First-principles data

Crystal, Space group, System, Functional, "r2SCAN BTE lattice thermal conductivity at room temperature, averaged over x, y and z [W/m-K]", Minimum over directions of the lattice thermal conductivity κl at room temperature from r2SCAN Boltzmann transport [W/m-K], "κL,max/κL,min at room temperature (r2SCAN, BTE)", Average relative linewidth ⟨Γ/ω⟩ at room temperature from the r2SCAN phonon Boltzmann equation [%], "Wigner coherence term as a fraction of the total lattice thermal conductivity at room temperature (r2SCAN, Boltzmann transport) [%]"
monoclinic BaSe₂S, "P2₁, #4", temperature: 300, Boltzmann equation in r2SCAN+rVV10, 1.63, 1.62, 1.03, 2.57, 5.21